Computed values

Ge₂Ni₃PtSi₂ [Pm, monoclinic], +1.5% biaxial strain in the (100) plane by PBE -> longest distance from Pt to its first shell of neighbours 2.898 Å, strain normal to the (100) plane -1.394 %
Pt2SiGe [Pmc21], +1% biaxial strain in the (001) plane by PBE -> longest distance from Pt to its first shell of neighbours 3.019 Å, strain normal to the (001) plane -0.962 %
Ge₂NiPt [P2₁/m, monoclinic], -0.75% biaxial strain in the (001) plane by PBEsol -> longest distance from Pt to its first shell of neighbours 2.971 Å, strain normal to the (001) plane 0.881 %
IrPtSi2 [Pmn21], -0.75% uniaxial strain along [010] by PBEsol -> longest distance from Pt to its first shell of neighbours 2.988 Å, mean transverse strain 0.200 %
GeNiPtSi [Pmc2₁, orthorhombic] by PBEsol -> longest distance from Pt to its first shell of neighbours 2.855 Å
Pt5Al3 [Pbam], +1.2% biaxial strain in the (001) plane by PBEsol -> longest distance from Pt to its first shell of neighbours 3.299 Å, strain normal to the (001) plane -1.370 %
FeNiPdPt [Pmmm, orthorhombic], -1.2% biaxial strain in the (010) plane by PBE -> longest distance from Pt to its first shell of neighbours 2.730 Å, strain normal to the (010) plane 1.360 %
ZrTi6PtSi8 [Pm], at 5 GPa by r²SCAN -> longest distance from Pt to its first shell of neighbours 2.811 Å, change in volume -3.171 %
Ge₃NiPt₇Si₅ [Pm, monoclinic], -2.4% biaxial strain in the (001) plane by PBEsol -> longest distance from Pt to its first shell of neighbours 3.152 Å, strain normal to the (001) plane 3.034 %
CoPt2NiGe4 [Pm], -0.8% uniaxial strain along [100] by r²SCAN -> longest distance from Pt to its first shell of neighbours 3.029 Å, mean transverse strain 0.337 %
GePd₂Pt₂Si₃ [Pm, monoclinic], -1% biaxial strain in the (001) plane by PBEsol -> longest distance from Pt to its first shell of neighbours 2.949 Å, strain normal to the (001) plane 1.042 %
Pt₃Se₈Zr [C2/m, monoclinic], +3% uniaxial strain along [001] by PBE+D3(BJ) -> longest distance from Pt to its first shell of neighbours 2.604 Å, mean transverse strain -1.275 %
PtW [Pmma, orthorhombic], -1% biaxial strain in the (100) plane by r²SCAN -> longest distance from Pt to its first shell of neighbours 2.815 Å, strain normal to the (100) plane 0.582 %
PtTe₄V [P2/m, monoclinic], at 4 GPa by PBEsol -> longest distance from Pt to its first shell of neighbours 2.709 Å, change in volume -6.239 %
CoPt2Ni [Cmmm], +1% biaxial strain in the (010) plane by PBEsol -> longest distance from Pt to its first shell of neighbours 2.700 Å, strain normal to the (010) plane -1.169 %
Co₅FePt₆ [Cmmm, orthorhombic] by PBE -> longest distance from Pt to its first shell of neighbours 2.711 Å
TiPtSiGe [Pmc21], +4.5% biaxial strain in the (001) plane, other dimensions held by r²SCAN (remark: doubtful) -> longest distance from Pt to its first shell of neighbours 2.693 Å
Co₂NiPdPt₂ [C2/m, monoclinic], -0.5% biaxial strain in the (001) plane by PBE -> longest distance from Pt to its first shell of neighbours 2.700 Å, strain normal to the (001) plane 0.470 %
CoNiPt₂Si₄ [Pm, monoclinic], +1% uniaxial strain along [001] by PBEsol -> longest distance from Pt to its first shell of neighbours 2.824 Å, mean transverse strain -0.317 %
Fe₂Ni₃Pt₃ [C2/m, monoclinic], +2% biaxial strain in the (001) plane by PBE -> longest distance from Pt to its first shell of neighbours 2.811 Å, strain normal to the (001) plane -1.526 %
Fe₄Ni₃Pt [Cmmm, orthorhombic] by PBE -> longest distance from Pt to its first shell of neighbours 2.598 Å
NiPtSi₂ [P2₁, monoclinic], +3% biaxial strain in the (001) plane by PBEsol -> longest distance from Pt to its first shell of neighbours 2.882 Å, strain normal to the (001) plane -4.342 %
Pt₂SSe₇Ta₂ [Pm, monoclinic], +1.5% biaxial strain in the (001) plane by PBE+D3(BJ) -> longest distance from Pt to its first shell of neighbours 3.080 Å, strain normal to the (001) plane -1.483 %
NiPt₃Si₄ [Pm, monoclinic], -1% biaxial strain in the (010) plane by PBE -> longest distance from Pt to its first shell of neighbours 2.917 Å, strain normal to the (010) plane 1.089 %
orthorhombic GePt by LDA -> longest distance from Pt to its first shell of neighbours 2.954 Å
Al₂NiPt [Pmn2₁, orthorhombic], -1% biaxial strain in the (100) plane by PBEsol -> longest distance from Pt to its first shell of neighbours 2.725 Å, strain normal to the (100) plane 0.844 %
Ge₄NiPtRu₂ [Pm, monoclinic], +1% uniaxial strain along [100] by PBEsol -> longest distance from Pt to its first shell of neighbours 3.187 Å, mean transverse strain -0.440 %
Pt₃Si₄Ti [Pm, monoclinic], -1.5% biaxial strain in the (001) plane by PBE -> longest distance from Pt to its first shell of neighbours 3.117 Å, strain normal to the (001) plane 1.604 %
Pb₇Pt₂Sn [Cm, monoclinic], -1% biaxial strain in the (001) plane by PBEsol -> longest distance from Pt to its first shell of neighbours 2.934 Å, strain normal to the (001) plane 0.962 %
PtS₄Sn [P2/m, monoclinic], -0.5% biaxial strain in the (100) plane by PBE+D3(BJ) -> longest distance from Pt to its first shell of neighbours 2.404 Å, strain normal to the (100) plane 0.764 %
GePdPt₃Si₃ [Pm, monoclinic], -1.2% uniaxial strain along [010] by PBEsol -> longest distance from Pt to its first shell of neighbours 2.984 Å, mean transverse strain 0.446 %
IrPt₇ [Cmmm, orthorhombic], -0.5% biaxial strain in the (001) plane by PBEsol -> longest distance from Pt to its first shell of neighbours 2.785 Å, strain normal to the (001) plane 0.643 %